monoclinic BiSbTe3 [P2/m], B atom occupying a Bi lattice site (B_{Bi}), an ordered alloy by DD-RSH-CAM -> distance from the B atom to its nearest neighbour, Te (charge 0) 2.18 Å, displacement of the B atom from the lattice site (charge 0) 1.24 Å
CdTe, B atom occupying a Cd lattice site (B_{Cd}) by HSE06 -> distance from the B atom to its nearest neighbour, Te (charge +1) 2.35 Å, displacement of the B atom from the lattice site (charge +1) 0.03 Å